Relaxed structures from a DFT study of Sn substituting for Ni at the Σ9 (221)[1-10] symmetric tilt grain boundary in CsCl-type NiAl

They can include metastable forms and reference structures, such as a clean host or a free molecule. Learned potentials proposed many of the starting structures, and made any amorphous part.

A bicrystal and its third vector (Al84Ni83Sn), relaxed in r2SCAN:
168
Lattice="6.075 6.075 0.0019 -6.075 6.075 0.0019 -0.0001 0.0088 27.8939" pbc="T T T"
Al -4.051 4.277 0.308
Al -0.002 4.278 0.304
Al 4.048 4.277 0.309
Ni -0.002 2.095 1.279
Ni -4.053 6.507 1.346
Ni -0.002 6.506 1.342
Ni 4.049 6.507 1.344
Ni -2.026 8.167 1.285
Ni 2.023 8.167 1.283
Al -2.027 5.572 2.281
Al 2.023 5.572 2.283
Al -0.002 11.643 2.284
Al -2.027 2.727 2.738
Al 2.023 2.727 2.74
Ni -4.052 4.192 2.737
Ni -0.002 4.194 2.732
Ni 4.049 4.192 2.739
Al -0.002 8.799 2.743
Ni -0.002 1.576 3.652
Ni -2.029 7.653 3.662
Ni 2.025 7.653 3.66
Al -4.052 6.25 4.006
Al -0.002 6.249 4.006
Al 4.048 6.25 4.004
Ni -2.029 4.795 4.53
Ni 2.025 4.795 4.532
Ni -0.002 10.87 4.536
Al -0.002 3.51 5.029
Al -2.027 9.583 5.042
Al 2.023 9.583 5.04
Ni -2.026 2.153 5.435
Ni 2.022 2.153 5.437
Ni -0.002 8.226 5.441
Al -0.002 0.793 5.948
Al -2.027 6.866 5.957
Al 2.023 6.866 5.955
Ni -4.054 5.535 6.405
Ni -0.002 5.531 6.408
Ni 4.05 5.535 6.407
Al -2.029 4.176 6.907
Al 2.025 4.176 6.909
Al -0.002 10.247 6.914
Ni -0.002 2.822 7.386
Ni -2.025 8.892 7.407
Ni 2.021 8.892 7.405
Al -4.051 7.562 7.842
Al -0.002 7.559 7.841
Al 4.047 7.562 7.84
Ni -0.002 0.129 8.353
Ni -2.03 6.199 8.371
Ni 2.026 6.199 8.369
Al -4.057 4.85 8.781
Al -0.002 4.845 8.785
Al 4.052 4.85 8.783
Ni -2.036 3.544 9.293
Ni 2.031 3.544 9.295
Ni -0.002 9.615 9.309
Al -0.002 2.124 9.764
Al -2.023 8.187 9.796
Al 2.018 8.187 9.794
Ni -4.056 6.822 10.145
Ni -0.002 6.821 10.139
Ni 4.052 6.822 10.143
Al -2.035 5.591 10.922
Al 2.03 5.591 10.924
Al -0.002 11.677 10.929
Ni -4.062 4.129 11.085
Ni -0.002 4.121 11.089
Ni 4.057 4.129 11.087
Al -2.039 2.773 11.601
Al 2.034 2.773 11.603
Al -0.003 8.867 11.63
Ni -0.003 1.827 12.287
Ni -0.003 6.153 12.444
Ni -2.006 7.847 12.407
Ni 2.001 7.847 12.405
Ni -4.032 6.243 12.494
Ni 4.027 6.243 12.492
Al -3.867 3.923 13.493
Al 3.862 3.923 13.495
Al -0.003 3.85 13.644
Al -1.999 5.825 13.714
Al 1.993 5.825 13.716
Al -0.003 12.14 13.66
Al -0.003 7.714 14.136
Al -3.996 7.945 14.234
Al 3.991 7.945 14.233
Ni -4.084 5.699 15.212
Ni 4.079 5.699 15.214
Ni -2.061 4.032 15.269
Ni 2.056 4.032 15.271
Ni -0.003 5.643 15.332
Sn -0.003 10.056 15.315
Al -0.003 0.629 16.277
Al -2.045 6.576 16.264
Al 2.04 6.576 16.262
Al -0.003 3.401 16.718
Ni -4.075 7.964 16.709
Ni -0.003 7.95 16.716
Ni 4.07 7.964 16.707
Al -2.145 9.376 17.022
Al 2.14 9.376 17.02
Ni -1.981 4.542 17.685
Ni 1.976 4.542 17.686
Ni -0.002 10.601 17.749
Al -4.049 5.924 18.018
Al -0.002 5.928 18.032
Al 4.045 5.924 18.02
Ni -0.002 1.282 18.55
Ni -2.027 7.335 18.541
Ni 2.022 7.335 18.539
Al -2.021 2.573 19.046
Al 2.017 2.573 19.047
Al -0.002 8.631 19.067
Ni -0.002 3.929 19.461
Ni -2.023 10.021 19.485
Ni 2.018 10.021 19.483
Al -2.026 5.291 19.988
Al 2.021 5.292 19.99
Al -0.002 11.383 20.014
Ni -4.05 6.634 20.438
Ni 4.045 6.634 20.436
Ni -0.002 6.624 20.451
Al -0.002 1.909 20.936
Al -2.026 7.983 20.936
Al 2.021 7.983 20.934
Ni -2.032 3.26 21.412
Ni 2.027 3.26 21.414
Ni -0.002 9.337 21.434
Al -4.052 4.606 21.876
Al -0.002 4.594 21.868
Al 4.047 4.606 21.878
Ni -2.023 5.96 22.396
Ni 2.019 5.96 22.398
Ni -0.002 12.042 22.421
Al -4.048 7.312 22.816
Al -0.002 7.308 22.823
Al 4.044 7.312 22.814
Ni -0.002 2.547 23.332
Ni -2.024 8.625 23.335
Ni 2.02 8.625 23.333
Al -2.028 3.962 23.802
Al 2.024 3.962 23.804
Al -0.002 10.041 23.814
Ni -4.049 5.327 24.186
Ni -0.002 5.315 24.184
Ni 4.045 5.327 24.188
Al -0.002 0.507 24.92
Al -2.024 6.581 24.916
Al 2.02 6.581 24.914
Ni -4.049 8.047 25.123
Ni 4.045 8.047 25.121
Ni -0.002 8.05 25.128
Al -0.002 3.283 25.67
Al -2.027 9.362 25.674
Al 2.022 9.362 25.672
Ni -2.027 4.371 26.33
Ni 2.023 4.371 26.332
Ni -0.002 10.445 26.34
Ni -4.052 5.976 26.503
Ni -0.002 5.976 26.498
Ni 4.048 5.976 26.505
Al -2.028 2.271 27.609
Al 2.024 2.271 27.611
Al -0.002 8.346 27.614
Al -0.002 0.33 27.659
Al -2.026 6.405 27.659
Al 2.022 6.405 27.657
